According to r2SCAN, Pd1 Pt1 Sb1 (#129) has a reflectivity (450 nm) of 43 %, a reflectivity (550 nm) of 52 %, a reflectivity (633 nm) of 57 % and a reflectivity (650 nm) of 58 %.
At the r2SCAN level, Ba4 Cd3 Tl1 (#139) shows a bare intraband plasma frequency ħω_p of 3.42 eV, a lowest plasmon energy of 7.62 eV, a plasmonic quality factor −ε1/ε2 at 633 nm of 0.51, an αs (opaque sample) of 37 %, a visible transmittance T_vis at a film thickness of 10 nm of 37 % and a bandwidth of hyperbolic dispersion of 0.00 eV.
According to r2SCAN shifted to the HSE06 gap, Ba2 F1 O3 Rh1 (#129) has a refractive index in the long-wavelength limit of 2.39, a high-frequency relative permittivity of 5.73, an index of refraction at 589 nm of 2.91, a long-wavelength Δn of 0.439, a Δn at 589 nm of 0.755 and a direct absorption onset at α = 1 μm⁻¹ of 2.17 eV.
According to r2SCAN+rVV10 shifted to the HSE06 gap, Bi1 P1 Se4 (#15) has a theoretical blueshift of the absorption onset from the bandgap of 0.34 eV, a direct absorption onset at α = 10 μm⁻¹ of 1.94 eV, a coefficient of direct absorption for 589 nm light of 14 per μm and an ideal solar cell efficiency for a 0.5 μm thick absorber with direct absorption only of 23.8 %.
According to r2SCAN, Ge2 Mg1 Rh2 (#139) has an ε2^inter(3 eV) of 11 and an ε2^inter(5 eV) of 8.2.
According to r2SCAN+rVV10, Ge1 La6 Sb2 Se3 (#12) has a Re εr at 633 nm wavelength of 7.3 and an imaginary part of the dielectric function at 633 nm of 6.0.
According to r2SCAN, Y2CuAl3 (Cm) has a Cu–Al nearest-neighbor distance of 2.53 angstrom, a shortest Al–Al bond length of 2.65 angstrom, an Y–Al nearest-neighbor distance of 3.04 angstrom and an Y–Cu nearest-neighbor distance of 3.06 angstrom.
At the r2SCAN level, Ag3 P1 S3 (#161) shows a ΔHf of -0.2 eV per atom.
According to r2SCAN, Ag1 C1 Ti2 (#194) has an ε2^inter(0.5 eV) of 45, an ε2^inter(0.75 eV) of 41, an ε2^inter(1 eV) of 54, an ε2^inter(1.25 eV) of 42, an ε2^inter(1.5 eV) of 21 and an ε2^inter(2 eV) of 12.
At the r2SCAN level, Ca1 Ga1 Pt2 Sn1 (#129) shows a volume-specific absorption cross-section σ_abs/V of a small sphere in H₂O (400–700 nm) of 30 μm²/μm³ and a volume-specific absorption cross-section σ_abs/V of a small sphere in H₂O (700–1350 nm) of 4.7 μm²/μm³.
At the r2SCAN+rVV10 level, Cl10 Dy6 Ni1 (#2) shows an average Bader volume per Dy atom of 17.0 Å^3, an average Bader volume per Ni atom of 27.7 Å^3 and an average Bader volume per Cl atom of 31.5 Å^3.
At the r2SCAN+rVV10 level, AmI3 (Cmcm) shows a volume magnetization μ0M of 0.47 T and a spin polarization of the density of states at the Fermi level of 96 %.
According to r2SCAN, Fe1 Mg13 (#12) has a zz component of the Fe electric-field-gradient tensor in its principal axis system of 1.90 ×10²¹ V/m² and an EFG asymmetry (Fe) of 0.68.
According to r2SCAN+rVV10, BaGdAuSe2S (Cmcm) has a magnitude of e²qQ/h at the S site of 11.1 MHz and a highest-frequency S NQR line of 6.23 MHz.
At the r2SCAN+U level, Ba1 La2 O5 Ti1 (#71) shows a d ln M/d ln V of 0.99 and a bulk modulus −V(∂P/∂V) of 126 GPa.
At the r2SCAN level, Al6 Ca1 Cu4 (#187) (remark: metallic, and in good metals electrons carry most of the heat) shows a bulk/shear modulus ratio of 1.96, a compressional wave velocity of 6.15 km s⁻¹, a transverse wave speed cT of 3.39 km s⁻¹, an average speed of sound of 3.77 km s⁻¹, a ΘD of 450 K and a theoretical minimum κL of 1.2 W m⁻¹ K⁻¹.
At the r2SCAN level, Au2 Ca3 Rh1 (#62) shows a resistivity × MFP, worst axis of 36.3 ×10⁻¹⁶ Ω m².
At the r2SCAN level, LaMnNi4 (Cmmm) shows a resistivity × MFP, worst axis of 15.7 ×10⁻¹⁶ Ω m² and a spin polarization of the current of 16 %.
At the r2SCAN+SOC level, S2 Sb2 Te1 (#12) shows a valence-band spin splitting of 0.00 meV, a spin-splitting parameter α of the valence band of 0.00 eV Å, a SOC-induced conduction-band spin splitting of 0.00 meV and a conduction-band spin-splitting constant α of 0.00 eV Å.
At the HSE06 level, F6 Pb1 Pd1 Rb1 (#74) shows a largest sphere-integrated Pd moment magnitude of 0.62 μ_B.
According to r2SCAN+rVV10 shifted to the HSE06 gap, At4 Cu1 In1 (#82) has a theoretical blueshift of the absorption onset from the bandgap of 0.05 eV, a direct absorption onset at α = 10 μm⁻¹ of 2.32 eV, a coefficient of direct absorption for 589 nm light of 5.7 per μm and an ideal solar cell efficiency for a 0.5 μm thick absorber with direct absorption only of 28.5 %.
At the r2SCAN+rVV10 level, C13H7Cl3O2 (#2) shows an elastic tensor component C44 of 8.2 GPa, an elastic tensor component C55 of 6.1 GPa, an elastic tensor component C66 of 4.1 GPa, an elastic tensor component C14 of 3.3 GPa, an elastic tensor component C15 of -2.2 GPa and an elastic tensor component C16 of -1.2 GPa.
According to r2SCAN, Dy1 Mn1 Si1 (#62) has a V/N of 19 Å³/atom.
According to r2SCAN, Zr2Mo3Mn (R-3m) has an elastic tensor component C11 of 286 GPa, an elastic tensor component C12 of 157 GPa, an elastic tensor component C13 of 104 GPa, an elastic tensor component C33 of 234 GPa, an elastic tensor component C44 of 59.7 GPa and an elastic tensor component C14 of 4.7 GPa.